a-InGaZnO$_{4}$ (low density, 5.53 g/cc), O atom (bonded to 2 In and 2 Ga; 3.88 Å from the defect) at an O vacancy holding two H (charge +2; as one H on metal and a hydroxyl; the missing O was bonded to 2 In, 1 Ga and 1 Zn; nearest metals Ga at 1.7 Å, Zn at 2.0 Å, In at 2.6 Å, In at 2.9 Å and Ga at 3.1 Å) / HSE06 on r2SCAN geometries (remark: such values missed their lab check; a learned potential made the glass) / ¹⁷O quadrupolar coupling constant C_Q: -2.55 MHz